DFT results

HSE06 on r²SCAN geometries run on a-InGaZnO4, O atom (neighbours Ga at 1.91 Å (which has 5 O), In at 2.06 Å (5 O), In at 2.12 Å (3 O); 3.34 Å from the defect) at an O vacancy holding one H (charge 0; as H on metal; the missing O was bonded to 2 In and 1 Zn; nearest metals In at 1.9 Å, In at 2.2 Å, Zn at 2.4 Å, Ga at 3.4 Å and Ga at 3.6 Å) (remark: not checked against measurements; a learned potential made the glass; it may ionize in a larger cell; this form is never the stable one in HSE06) finished: isotropic ¹⁷O hyperfine coupling = -86.0 MHz, principal ¹⁷O hyperfine value (smallest in size) = -77.0 MHz, principal ¹⁷O hyperfine value (middle in size) = -78.0 MHz, principal ¹⁷O hyperfine value (largest in size) = -102 MHz